Simulation summary

AlGaN2 (Pna21, orthorhombic); HSE06 with spin-orbit coupling where it matters, over all directions; average electron effective mass: 0.28 m0
InScO3 (R-3, rhombohedral); HSE06 with spin-orbit coupling where it matters, over all directions; average electron effective mass: 0.46 m0
ScTlF6 (R-3, rhombohedral); r2SCAN+rVV10; average electron effective mass: 0.91 m0
TaHo3O7 (C2221, orthorhombic); HSE06 with spin-orbit coupling where it matters, over all directions (remark: without spin-orbit coupling); average electron effective mass: 1.50 m0
rosiaite-type SrSb2O6; HSE06 with spin-orbit coupling where it matters, over all directions; average electron effective mass: 0.42 m0
normal spinel SnMg2O4; HSE06 with spin-orbit coupling where it matters, over all directions; average electron effective mass: 0.33 m0
CaGaO4B (Ccc2, orthorhombic); HSE06 with spin-orbit coupling where it matters, over all directions; average electron effective mass: 0.52 m0
scheelite-type MoSrO4; HSE06 with spin-orbit coupling where it matters, over all directions; average electron effective mass: 2.58 m0
CdBa2Se3 (Pnma, orthorhombic); r2SCAN+rVV10, without spin-orbit coupling, over all directions; average electron effective mass: 0.28 m0
Cd3TeS2 (Cmc21); r2SCAN; average electron effective mass: 0.14 m0
CdCu2SiS4 (Pmn21, orthorhombic); r2SCAN+rVV10, without spin-orbit coupling, over all directions; average electron effective mass: 0.24 m0
MgBaO2 (Cmcm, orthorhombic); HSE06 with spin-orbit coupling where it matters, over all directions; average electron effective mass: 0.55 m0
Tl2Ge2Se5 (C2/c, monoclinic); r2SCAN+rVV10, without spin-orbit coupling, over all directions; average electron effective mass: 1.04 m0
Nd2SiS5 (P21/c); r2SCAN; average electron effective mass: 1.71 m0
AlBi3O6 (Cmc21, orthorhombic); HSE06 with spin-orbit coupling where it matters, over all directions; average electron effective mass: 1.51 m0
Ta7InO19 (P-6c2, hexagonal); HSE06 with spin-orbit coupling where it matters, over all directions; average electron effective mass: 1.75 m0
ULa6O12 (R-3, rhombohedral); HSE06 with spin-orbit coupling where it matters, over all directions (remark: or more); average electron effective mass: 50.00 m0
Na2WO4 (Fd-3m); r2SCAN+rVV10; average electron effective mass: 8.39 m0
SnPb6O8 (F-43m, cubic); HSE06 with spin-orbit coupling where it matters, over all directions; average electron effective mass: 0.85 m0
NbAsO4 (Pnna, orthorhombic); HSE06 with spin-orbit coupling where it matters, over all directions; average electron effective mass: 1.27 m0
Ga4Bi2O9 (Pbam, orthorhombic); HSE06 with spin-orbit coupling where it matters, over all directions; average electron effective mass: 0.73 m0
Ruddlesden–Popper Zr2Ba3O7; r2SCAN, without spin-orbit coupling, over all directions; average electron effective mass: 0.57 m0
CdZn2O3 (Cc); HSE06 with spin-orbit coupling where it matters, over all directions; average electron effective mass: 0.22 m0
AlGaRaSe4 (P4/nbm, tetragonal); r2SCAN+rVV10, without spin-orbit coupling, over all directions; average electron effective mass: 0.35 m0
Bi2Mg4O9 (P-3c1); HSE06 with spin-orbit coupling where it matters, over all directions; average electron effective mass: 0.36 m0
Ga5Lu3O12 (Ia-3d, cubic); HSE06 with spin-orbit coupling where it matters, over all directions; average electron effective mass: 0.33 m0
Ag4In4TeO32Se7 (Cm, monoclinic), carriers: electrons; HSE06 with spin-orbit coupling where it matters, over all directions; average electron effective mass: 0.44 m0
Hf2Ba3O7 (I4/mmm, tetragonal); HSE06 with spin-orbit coupling where it matters, over all directions; average electron effective mass: 0.67 m0
C2N2 (Pa-3); r2SCAN+rVV10, without spin-orbit coupling, over all directions; average electron effective mass: 6.56 m0
W2AuBiO8 (C2/m, monoclinic); r2SCAN+rVV10; average electron effective mass: 1.86 m0
Ca2PN3 (Cmce); r2SCAN; average electron effective mass: 0.63 m0
BaY2O4 (Pnma); HSE06 with spin-orbit coupling where it matters, over all directions; average electron effective mass: 0.64 m0